Simulation summary

Task: estimate the r2SCAN+rVV10 result for the reaction Ru(dmbd)(CO)3 → Ru(dmbd)(CO)2* + CO (neutral ligand's displacement; dmbd = 2,3-dimethylbutadiene) on m-HfO<sub>2</sub>(-111) surface with mixed hydroxylation, 2.3 bridging and 2.3 terminal OH per nm² (A = 1.31 nm² per surface cell).
Answer: Ru-O internuclear distance across the new bond in the optimized product structure 2.26 Å